Calculations on CaFeRh (Imma) with r2SCAN meta-GGA yield an average volume of calcium atoms by Bader partitioning of 12.9 Å3, an average volume of iron atoms by Bader partitioning of 16.3 Å3 and an average volume of rhodium atoms by Bader partitioning of 23.3 Å3. With r²SCAN+rVV10, we obtain for Ba6Rh2Cu (C2/m) an average volume of barium atoms by Bader partitioning of 44.0 Å3, an average volume of rhodium atoms by Bader partitioning of 40.5 Å3 and an average volume of copper atoms by Bader partitioning of 38.2 Å3. Calculations on PbGa2UCl8 (P2/m) with r²SCAN+rVV10 yield an average volume of lead atoms by Bader partitioning of 24.8 Å3, an average volume of gallium atoms by Bader partitioning of 24.4 Å3, an average volume of uranium atoms by Bader partitioning of 19.2 Å3 and an average volume of chlorine atoms by Bader partitioning of 32.8 Å3. Calculations on MgHf₂Cu₂ (P4/mbm) with r2SCAN meta-GGA yield an average volume of magnesium atoms by Bader partitioning of 6.4 Å3, an average volume of hafnium atoms by Bader partitioning of 17.8 Å3 and an average volume of copper atoms by Bader partitioning of 22.8 Å3. Calculations on HfNi3Ga2 (P63/mmc) with r2SCAN meta-GGA yield an average volume of hafnium atoms by Bader partitioning of 13.2 Å3, an average volume of nickel atoms by Bader partitioning of 13.5 Å3 and an average volume of gallium atoms by Bader partitioning of 13.2 Å3. Calculations on MgFe₂O₅ (Cmcm) with r²SCAN+U yield an average volume of magnesium atoms by Bader partitioning of 4.7 Å3, an average volume of iron atoms by Bader partitioning of 7.1 Å3 and an average volume of oxygen atoms by Bader partitioning of 13.8 Å3. With r2SCAN meta-GGA, we obtain for Zr₈Ge₂C₃N₃ (P3̄m1) an average volume of zirconium atoms by Bader partitioning of 12.6 Å3, an average volume of germanium atoms by Bader partitioning of 23.9 Å3, an average volume of carbon atoms by Bader partitioning of 14.3 Å3 and an average volume of nitrogen atoms by Bader partitioning of 12.9 Å3. With r²SCAN+rVV10, we obtain for C₅H₆ClNO₄S₂ (P2₁/c) an average volume of carbon atoms by Bader partitioning of 6.7 Å3, an average volume of hydrogen atoms by Bader partitioning of 5.8 Å3, an average volume of oxygen atoms by Bader partitioning of 16.1 Å3, an average volume of nitrogen atoms by Bader partitioning of 13.1 Å3, an average volume of sulfur atoms by Bader partitioning of 24.1 Å3 and an average volume of chlorine atoms by Bader partitioning of 28.9 Å3.